DFT results

DFT (r2SCAN) run on Ca₅Zn₃ (space group I4/mcm) finished: net spin moment = 0.05 μ_B/atom
r²SCAN+U run on SrMnSeO₆ (space group P312) finished: net spin moment = 0.00 μ_B/atom
DFT (r2SCAN) run on LiPt₇ (space group Fm-3m) finished: net spin moment = 0.00 μ_B/atom
DFT (PBEsol) run on Fe₇Al₁₂ (space group P-1) finished: net spin moment = 0.00 μ_B/atom
r²SCAN+rVV10 run on cubic strontium chloride finished: net spin moment = 0.00 μ_B/atom
DFT (r2SCAN) run on SmCo₄Cu (space group P-6m2) (remark: 4f moments left out) finished: net spin moment = 0.98 μ_B/atom
r²SCAN+rVV10 run on palmierite-type Ba3Nb2O8 (space group R-3m) finished: net spin moment = 0.00 μ_B/atom
DFT (r2SCAN) run on InAl(BO3)2 (space group R-3) finished: net spin moment = 0.00 μ_B/atom
r²SCAN+rVV10 run on Bi2AsS (space group R-3m) finished: net spin moment = 0.00 μ_B/atom
r²SCAN+U run on Y₂VO₅ (space group C2/c) (remark: the magnetic order is undecided) finished: net spin moment = 0.12 μ_B/atom
DFT (r2SCAN) run on rock-salt RbI (space group Fm-3m) finished: net spin moment = 0.00 μ_B/atom
DFT (r2SCAN) run on Ca₂InN (space group Cmcm) finished: net spin moment = 0.00 μ_B/atom
DFT (r2SCAN) run on Fe₇Ni₅ (space group Cmmm) finished: net spin moment = 1.99 μ_B/atom
r²SCANh run on Mg₂VN₃ (space group Cmc2₁) finished: net spin moment = 0.00 μ_B/atom
DFT (r2SCAN) run on TaW₃ (space group Immm) finished: net spin moment = 0.00 μ_B/atom
DFT (r2SCAN) run on GaZr₃N₂ (space group P6₃/mmc) finished: net spin moment = 0.00 μ_B/atom